aqueous [In(C2H4NO2)(H2O)4]²⁺, octahedral, singlet, ligand bound by 1 O on N and 1 carbonyl O, protonated at amide N; ligand, in any protonation state: acetohydroxamate
functional: B3LYP-D4/C-PCM with 12 explicit outer waters
mean bond length from In to the ligand's carbonyl O: 2.189 Å
mean bond length from In to the ligand's O on N: 2.193 Å
mean In–O(aqua) distance: 2.196 angstrom
number of solute–H···OH₂ hydrogen bonds to the outer waters: 9
no. of H-bonds accepted from outer H₂O: 2

reaction MoO2Cl2* + H* → MoO2Cl* + HCl* on Si-terminated tetragonal MoSi2(112) precovered with 7.3 H per nm², surface cell area 1.24 nm²
functional: harmonic transition-state theory on RPBE//rev-vdW-DF2
remark: the surface itself rearranges; the layer rearranges into a higher form than its reference, and a lower one may exist; an adsorbed state may be short-lived; it may split as it lands; the barrier may be far too high, as the path may not begin at the reactant's lowest pose; may be too fast, as any rise to the separated fragments isn't counted
log10 of the forward rate coefficient in s⁻¹ per surface site at 200 °C, for unit coverages of the reactants: -15.1
log10 of the forward rate coefficient in s⁻¹ per surface site at 300 °C, for unit coverages of the reactants: -10.1
log10 of the forward rate coefficient in s⁻¹ per surface site at 400 °C, for unit coverages of the reactants: -6.6

MnP-type nickel monosilicide, migration of the Sn_Ni–V_Ni pair, path: the lowest for long-range travel along one line
functional: r²SCAN
remark: not checked against measurements
diffusion energy barrier: 2.45 eV

a-In-Zn-O (cation ratio In:Zn = 2:1), O atom (bonded to 2 In and 2 Zn; 3.86 Å from the defect) at an O vacancy holding one H (charge -1; as H on metal; the missing O was bonded to 3 In and 1 Zn; nearest metals Zn at 1.8 Å, In at 1.8 Å, In at 2.2 Å, Zn at 2.9 Å and In at 3.2 Å)
functional: LAK on r2SCAN geometries
remark: such values missed their lab check; a learned potential made the glass; it may ionize in a larger cell; metals trap two of the electrons, and in HSE06 such forms are almost never as stable as charge +1
¹⁷O QCC (C_Q): 2.19 MHz

Ta (Im-3m), randomly placed P atoms on Ta sites, 6.0 per 100 lattice sites
functional: r2SCAN on PBEsol geometries
approximate Ta share of the projected DOS at the Fermi level: 100 %
approximate P share of the projected DOS at the Fermi level: 0.0 %

gas-phase reaction AlH2(NHtBu) → AlH2 + NHtBu
functional: a collision-limit estimate on ωB97M-V//PBE0-D3(BJ)
remark: not checked against measurements
log10 k_∞ (s⁻¹), upper bound, 200 °C: -28.8
log10 k_∞ (s⁻¹), upper bound, 300 °C: -20.5
log10 k_∞ (s⁻¹), upper bound, 400 °C: -14.6

HfF4(100), reaction Hf(CH3COO)3* + F* → Hf vacancy + HfF(CH3COO)3(g) at a top Hf atom (originally bonded to 6 F), 1.52 nm² cell
functional: RPBE//r2SCAN+rVV10
remark: not checked against measurements
energy change on desorption of the etch product: 0.82 eV

InGaZnO₄ in a low-density amorphous state at 4.75 g/cm³, Zn atom (bonded to 4 O; to 3 O without the defect; 3.01 Å from the defect) at interstitial H (charge +1; as a hydroxyl; nearest metals In at 2.6 Å, In at 2.7 Å, Zn at 3.0 Å, Zn at 3.6 Å and Zn at 3.8 Å)
functional: LAK on r2SCAN geometries
remark: such values missed their lab check; a learned potential made the glass
QCC C_Q for Zn-67: -44.7 MHz